With vdW-DF-C09, we obtain for a (100) slab of tetragonal RbLiSe in P4/nmm (16.0 Å slab) an electron affinity χ of 1.54 eV.
Calculations on a (110) slab of tetragonal La₂Pd₂O₅ in P4₂/m (9.4 Å slab) with DFT (PBEsol) yield an electron affinity χ of 2.43 eV.
Calculations on the (11-20) surface of Cd2In2O5 in R3m (5.3 Å film) with DFT-LDA yield an electron affinity χ of 5.25 eV.
With DFT (PBEsol), we obtain for the (10-11) surface of α-quartz GeO2 in P3121 (3.4 Å film) an electron affinity χ of 6.08 eV.
With DFT (PBEsol), we obtain for a (112̄0) slab of trigonal ordered Ga₀.₂₅Al₀.₇₅As₀.₇₅Sb₀.₂₅ in P3m1 (8.2 Å slab) an electron affinity χ of 3.96 eV.
Calculations on the (100) surface of Na4GaI5 in C2/m (19.7 Å film) with DFT (r2SCAN) yield an electron affinity χ of 1.86 eV.
Calculations on the (001) surface of SrZnF4 in I41/a (5.8 Å film) with DFT (r2SCAN) yield an electron affinity χ of 2.48 eV.
Calculations on the (110) surface of Rb2KRhF6 in Fm-3m (6.3 Å film) with hybrid DFT (HSE06) yield an electron affinity χ of 1.36 eV.